DFT results

| compound | space group | case | theory | remark | result | expt. |
|---|---|---|---|---|---|---|
| TiPdNiSn intermetallic | F4̄3m, No. 216 | (110) facet, 4.4 Å film | r2SCAN+rVV10 | - | density of states within about 0.2 eV of the Fermi level 0.893 states/eV per atom | - |
| Ca₄Cu intermetallic | P4̄2₁c, No. 114 | Zn_Cu center, 25% Zn | DFT (PBEsol) | - | lattice constant a 6.747 Å; lattice constant c 7.265 Å; mean distance from the doped site to its 8 nearest neighbours 3.178 Å; change in volume per atom 1.216 % | - |
| SrSbS₂I | P2₁/m, No. 11 | (110) facet, 8.4 Å film | HSE06 hybrid DFT | doubtful: the cells may differ in a second way, such as a distortion that only some of them made, so their differences needn't come from the stated change | calculated band gap 2.94 eV | - |
| cesium potassium carbide (CsKC₂) | Pnma, No. 62 | (010) facet, 8.8 Å film | HSE06 hybrid DFT | - | calculated band gap 3.34 eV | - |
| rubidium chloride (RbCl₃) | R3̄m, No. 166 | - | DFT (PBEsol) | - | formation energy -1.08 eV/atom | - |
| CdSiP2 | I-42d | Sb substituting for Si, 1 in 8 | r2SCAN meta-GGA | - | calculated widest gap near the Fermi level 1.238 eV; calculated gap between filled and empty levels 0.000 eV | undoped CdSiP2 (chalcopyrite, I-42d): band gap = 2.2 eV (0 K) |
| ScIr₂Ga₄ intermetallic | R3̄m, No. 166 | - | PET-MAD-S 1.6 (machine-learned potential) | - | bulk modulus 132 GPa | - |
| Co3Pt2Al | - | (110) film, about 8 Å thick ({110} on the underlying tetragonal axes), with Ti for the outermost Al | SOGGA | - | net magnetic moment 0.71 μB/atom | - |
| MoCr₈ intermetallic | - | slab model of the (101) surface, about 8 Å thick ({310} on the underlying cubic axes) | HLE17 | - | work function 4.29 eV | - |
| nickel germanide (Ni₅Ge) | C2/m, No. 12 | (100) facet, 3.7 Å film | r2SCAN meta-GGA | - | net magnetic moment 0.49 μB/atom | - |
| Nb₅Cr₄Al intermetallic | P4/mmm, No. 123 | (101) facet, 12.2 Å film | HISS | - | calculated band gap 0.00 eV | - |
| MgHf₁₂In₃ intermetallic | P4/mmm, No. 123 | In_Hf⁰ center (site 4 of 5), 32-atom cell, from the pure elements | MACE-MPA-0 (machine-learned potential) | - | formation energy -0.13 eV | - |